{"compound": "alpha-quartz GeO2", "space_group": "P3221", "system": "(0001) surface, 9.5 Å film", "method": "GLLB-SC", "calculated band gap Eg [eV]": 6.49, "observed": "bulk GeO2 (hexagonal, quartz type, P3121): band gap = 6.6 eV"}
{"compound": "cubic Na2PtH6", "space_group": "Fm-3m, no. 225", "system": "substitutional Pb on the Na site, 1 out of 8", "method": "LDA", "remark": "doubtful", "total spin magnetic moment of the cell [Bohr magnetons]": 0.001, "highest spin magnetic moment among all atomic sites [Bohr magnetons]": 0.000}